Computed values

Formula & Space group & System & Functional & VBM depth below vacuum [eV] \\
\hline
(21-30) Mg3ReH7 surface & P6_3/mmc, No. 194 & top layer a half layer of H, then 2 H (out of Mg2H3), Mg2H (out of Mg2H3), a half layer of H and Mg2Re2, from the bulk band edges & HSE06 hybrid DFT & 5.34 \\
(1 0 0) ordered inverse spinel MgGa2O4 surface & P4_122, No. 91 & top layer a half layer of Ga2O4, then MgGa3O4, from the bulk band edges & r2SCAN meta-GGA & 7.83 \\
(1 0 0) ZnInVF6 surface & C2, No. 5 & top layer a half layer of F, then a half layer of F and F, from the bulk band edges & HSE06 hybrid DFT & 6.81 \\
(0 1 0) Cu2ZnSnSe2S2 surface & Fmm2, No. 42 & top layer Se, then 2 Cu, from the bulk band edges & r2SCAN meta-GGA & 5.48 \\